First-principles data

r2SCAN+U run on Cu13Mg6Co3RhSb3O26 [C2] finished: bulk elastic modulus = 147 GPa
r2SCAN+U run on MgCo2MnO6 [R3] finished: bulk elastic modulus = 204 GPa
r2SCAN meta-GGA run on Sc7Ti4N12 [C2/m] finished: bulk elastic modulus = 214 GPa
r2SCAN meta-GGA run on Ba2GeO4 [P21/c] finished: bulk elastic modulus = 70 GPa
r2SCAN+rVV10 run on Bi2NOF11 [P1] finished: bulk elastic modulus = 21 GPa
r2SCAN+rVV10 run on CdBe3Se4 [Pmn21] finished: bulk elastic modulus = 73 GPa
r2SCAN meta-GGA run on BaNd2MnSeS4 [C2/m] finished: bulk elastic modulus = 61 GPa
r2SCAN meta-GGA run on Sr3ZnSi2O8 [C2/c] finished: bulk elastic modulus = 113 GPa
r2SCAN meta-GGA run on Mo2Ge [I4/mcm] finished: bulk elastic modulus = 226 GPa
r2SCAN meta-GGA run on RbSn16Si3Sb3 [R3m] finished: bulk elastic modulus = 35 GPa
GGA-PBEsol run on V3Cr3GeSi [Ia-3] finished: bulk elastic modulus = 234 GPa
r2SCAN+rVV10 run on CaY2BiTe2 [Immm] finished: bulk elastic modulus = 55 GPa
r2SCAN meta-GGA run on Cu4AlS5 [I-4] finished: bulk elastic modulus = 89 GPa
r2SCAN+rVV10 run on NaSc(SeO3)2 [P-3] finished: bulk elastic modulus = 29 GPa
r2SCAN meta-GGA run on LiSc2O3 [P-3m1] finished: bulk elastic modulus = 131 GPa
r2SCAN meta-GGA run on GdMnNi2Sb2 [I-42d] finished: bulk elastic modulus = 97 GPa
r2SCAN meta-GGA run on NiAs-type AlP finished: bulk elastic modulus = 114 GPa [observed: AlP (F-43m): bulk modulus 95 GPa]
r2SCAN+U run on Li2NiO2 [P-3m1] finished: bulk elastic modulus = 129 GPa
r2SCAN+U run on Cu2MnSnO4 [P2/m] finished: bulk elastic modulus = 135 GPa
r2SCAN+rVV10 run on BaSrSnS3 [P3m1] finished: bulk elastic modulus = 52 GPa
r2SCAN meta-GGA run on LuCo2Si2 [P4/nmm] finished: bulk elastic modulus = 169 GPa
r2SCAN+U run on MnPtRh2O6 [R3] finished: bulk elastic modulus = 216 GPa
r2SCAN meta-GGA run on SrCdO2 [I41/amd] finished: bulk elastic modulus = 112 GPa
r2SCAN meta-GGA run on GaVO4 [P21/c] finished: bulk elastic modulus = 54 GPa